| Compound | Space group | Theory | Result |
|---|---|---|---|
| MoNb₅N₆ | P6̄m2, no. 187 | DFT-r2SCAN | mean density of states in a window of roughly ±0.4 eV centred on EF 0.261 states/eV per atom |
| Pd2Ni2GeSi | P4mm | optPBE-vdW | mean density of states in a window of roughly ±0.4 eV centred on EF 0.239 states/eV per atom |
| Sc₆CoPtCu₄ | C2/m, no. 12 | DFT-PBEsol | mean density of states in a window of roughly ±0.4 eV centred on EF 0.717 states/eV per atom; GH 46.17 GPa; modulus of elasticity (Hill average) 121.6 GPa; ω_max(Γ) of the simulation cell 266.5 cm^-1; mixing enthalpy with respect to Cmmm Sc₃CoCu₂ and Cmmm Sc₃PtCu₂ 3.500 meV atom⁻¹; VRH Poisson's ratio 0.317 |
| Zr₆NiIn₂ | P6̄2m, no. 189 | DFT-HSE06 | mean density of states in a window of roughly ±0.4 eV centred on EF 0.863 states/eV per atom |